DFT results

We ran a learned potential, quasi-harmonic to first order, on a structure that the potential relaxed and DFT didn't on Y2CrSbO7 (space group Imma) and found that its mean linear thermal expansion at 300 K by a learned potential is 7.0 10⁻⁶/K, its mean linear thermal expansion from 300 to 1000 K by a learned potential is 8.4 10⁻⁶/K, its mean Grüneisen parameter at 300 K by a learned potential is 1.57, its thermal pressure coefficient at 300 K by a learned potential is 4.10 MPa/K, its thermal expansion along a at 300 K by a learned potential is 6.9 10⁻⁶/K and its thermal expansion along b at 300 K by a learned potential is 7.0 10⁻⁶/K.

We ran r²SCAN on TmCoH₃ (thulium cobalt hydride) (space group #63) (remark: without scattering by spins) and found that its lattice thermal conductivity along a at 300 K by the Boltzmann equation in r2SCAN is 24.41 W/(m K), its lattice thermal conductivity along b at 300 K by the Boltzmann equation in r2SCAN is 15.22 W/(m K), its lattice thermal conductivity along c at 300 K by the Boltzmann equation in r2SCAN is 22.06 W/(m K), its mean lattice thermal conductivity with one isotope of each element at 300 K by the Boltzmann equation in r2SCAN is 20.57 W/(m K) and its lattice thermal conductivity in its best direction at 300 K by the Boltzmann equation in r2SCAN is 24.41 W/(m K).